Calculated properties

We ran DD-r²SCAN on the Fe interstitial in sapphire (aluminum oxide) (ground-state structure at each charge state q) (remark: the supercell may bias an open shell's anisotropy; not checked against measurements) and found that its lowest eigenvalue of the elastic dipole tensor in charge state +3, with the Fermi level at the VBM (positive for lattice expansion) is 7.4 eV, its second-largest principal value of the elastic dipole tensor P_ij at q = +3 with the Fermi level at the valence band edge (positive sign for expansion) is 7.4 eV and its most positive principal value of the elastic dipole tensor for charge state +3, Fermi level pinned at the VBM (positive for an expansive defect) is 49.2 eV.
We ran DD-r²SCAN on the Zn-Ge pair (Zn(Ga)–Ge(Ga)) in β-gallium(III) oxide (ground-state structure at each charge state q) (remark: the pair may not be bound; the supercell may bias an open shell's anisotropy; not checked against measurements) and found that its lowest eigenvalue of the elastic dipole tensor in charge state +2, with the Fermi level at the VBM (positive for lattice expansion) is 4.0 eV, its second-largest principal value of the elastic dipole tensor P_ij at q = +2 with the Fermi level at the valence band edge (positive sign for expansion) is 6.0 eV and its most positive principal value of the elastic dipole tensor for charge state +2, Fermi level pinned at the VBM (positive for an expansive defect) is 6.7 eV.
We ran r²SCAN on Te on As's site next to a vacancy of Ga in zinc-blende GaAs (F-43m) (in its lowest form at each charge) and found that its lowest eigenvalue of the elastic dipole tensor in charge state -2, with the Fermi level at the VBM (positive for lattice expansion) is -3.4 eV, its second-largest principal value of the elastic dipole tensor P_ij at q = -2 with the Fermi level at the valence band edge (positive sign for expansion) is -1.6 eV and its most positive principal value of the elastic dipole tensor for charge state -2, Fermi level pinned at the VBM (positive for an expansive defect) is -1.6 eV.
When the Cu-La pair (Cu(i)–La(Hf)) in monoclinic hafnia (P21/c) (ground-state structure at each charge state q) is calculated with DD-r²SCAN (remark: the supercell may bias an open shell's anisotropy; not checked against measurements), the lowest eigenvalue of the elastic dipole tensor in charge state +1, with the Fermi level at the VBM (positive for lattice expansion) is 21.2 eV, the second-largest principal value of the elastic dipole tensor P_ij at q = +1 with the Fermi level at the valence band edge (positive sign for expansion) is 24.2 eV and the most positive principal value of the elastic dipole tensor for charge state +1, Fermi level pinned at the VBM (positive for an expansive defect) is 36.6 eV.
When S on P's site next to a vacancy of Ga in zinc-blende GaP (F-43m) (in its lowest form at each charge) is calculated with HSE (remark: not checked against measurements), the lowest eigenvalue of the elastic dipole tensor in charge state -2, with the Fermi level at the VBM (positive for lattice expansion) is -6.5 eV, the second-largest principal value of the elastic dipole tensor P_ij at q = -2 with the Fermi level at the valence band edge (positive sign for expansion) is -6.5 eV and the most positive principal value of the elastic dipole tensor for charge state -2, Fermi level pinned at the VBM (positive for an expansive defect) is -5.6 eV.
When Nb on Ga's site in wurtzite GaN (P63mc) (in its lowest form at each charge) is calculated with r²SCAN (remark: not checked against measurements), the lowest eigenvalue of the elastic dipole tensor in charge state +2, with the Fermi level at the VBM (positive for lattice expansion) is 2.6 eV, the second-largest principal value of the elastic dipole tensor P_ij at q = +2 with the Fermi level at the valence band edge (positive sign for expansion) is 11.7 eV and the most positive principal value of the elastic dipole tensor for charge state +2, Fermi level pinned at the VBM (positive for an expansive defect) is 11.7 eV.
We ran r²SCAN on the Zr-Zn pair (Zr(Al)–Zn(Al)) in aluminum nitride (ground-state structure at each charge state q) (remark: not checked against measurements) and found that its minimum principal component of the elastic dipole tensor for q = 0 (positive = expansive) is 11.8 eV, its median of the three elastic dipole tensor eigenvalues for the defect with charge 0 (positive when the crystal tends to expand) is 17.5 eV and its elastic dipole tensor, max. principal value (q = 0, > 0 for expansion) is 18.2 eV.
When F on O's site next to Zn on In's site in bixbyite In2O3 (Ia-3) (in its lowest form at each charge) is calculated with r²SCAN (remark: the supercell may bias an open shell's anisotropy; not checked against measurements), the lowest eigenvalue of the elastic dipole tensor in charge state +1, with the Fermi level at the VBM (positive for lattice expansion) is -6.7 eV, the second-largest principal value of the elastic dipole tensor P_ij at q = +1 with the Fermi level at the valence band edge (positive sign for expansion) is -3.2 eV and the most positive principal value of the elastic dipole tensor for charge state +1, Fermi level pinned at the VBM (positive for an expansive defect) is -0.8 eV.